Simulation summary

We ran r2SCAN meta-GGA on Al2BiIn2P2Sb [#6] (1/1 superlattice) (remark: doubtful: it includes the strain energy of another functional's geometry) and found that its formation energy is -0.18 eV/atom.

We ran DFT (PBE) on PbSSnTe [#6] (1/1 superlattice) (remark: doubtful) and found that its orientationally averaged effective hole mass (harmonic average) is 0.149 m_0.

We ran DFT (PBE) on zinc monoxide and found that its lattice parameter along the a axis is 3.287 Å, its unit-cell edge length c is 5.306 Å, its mass density is 5.445 g/cc, its ⟨d_NN⟩ is 2.003 Å and its mean interatomic distance between zinc and its 4 nearest neighbouring atoms is 2.005 Å. Experiment gives it a = 3.249, c = 5.207 Å (wurtzite, 300 K) and a density of 5.68 g/cm³ (zincite, specific gravity).

When zirconium(IV) bromide [#13] is calculated with DFT-LDA, the V/N is 29.9 A^3/atom.

When S2SeTeZn4 [#115] (1/1 superlattice) is calculated with DFT (PBE), the Hill shear modulus is 28.06 GPa, the modulus of elasticity (Hill average) is 72.48 GPa, the elastic modulus C11 is 104.7 GPa, the elastic modulus C12 is 25.49 GPa, the elastic modulus C13 is 45.57 GPa and the elastic modulus C33 is 79.47 GPa.

We ran HSE03 on a sheet of GeSSe (parallel-stacked bilayer, Se on top of Ge) (remark: doubtful: the gap is so narrow that the bands may be crossed or inverted) and found that its computed E_g^dir is 0.814 eV.

When CoNiPt [#156] is calculated with WC, the total magnetic moment per atom is 0.89 Bohr magnetons per atom.

When BrClCuLi [#6] (1/1 superlattice) is calculated with PBE+D3 (remark: doubtful), the orientationally averaged effective hole mass (harmonic average) is 1.133 m_0.

We ran DFT (PBEsol) on Co2GeSi [Pmn21] and found that its total magnetic moment per atom is 0.13 Bohr magnetons per atom.

We ran PBE+D3(BJ) on a sheet of SnTe2Zn (two monolayers stacked with a 180° twist, tellurium over hollow sites) and found that its computed E_g^dir is 0.765 eV.

We ran AM05 on CuAu-ordered GaInSb2 (1/1 superlattice) and found that its bulk modulus K is 44 GPa.

We ran optB86b-vdW on PdPtSi2 [#26] and found that its density of states within about 0.4 eV of the Fermi energy is 0.262 states/eV per atom.

We ran DFT (PBE) on GeSiTaTi [#25] and found that its lattice parameter along the a axis is 2.970 Å, its lattice parameter b is 4.204 Å, its unit-cell edge length c is 5.156 Å, its mass density is 8.500 g/cc, its ⟨d_NN⟩ is 2.696 Å and its mean interatomic distance between tantalum and its 12 nearest neighbouring atoms is 2.853 Å.

When rutile (titanium(IV) oxide) is calculated with DFT-LDA, the bulk modulus K is 252 GPa. As measured, it has a bulk modulus of 222 GPa (rutile, 298 K).

When a sheet of moly disulfide (180°-twisted bilayer, S-on-Mo stacking) is calculated with PBE+D3(BJ), the ionization potential is 5.44 eV.

When a sheet of S2SiTa2 (parallel-stacked bilayer, S on top of S) is calculated with PBE+D3(BJ), the lattice parameter along the a axis is 3.502 Å, the ⟨d_NN⟩ is 2.503 Å, the height difference Δz between the highest and lowest atoms is 15.11 Å and the distance between the centres of the two layers is 9.186 Å.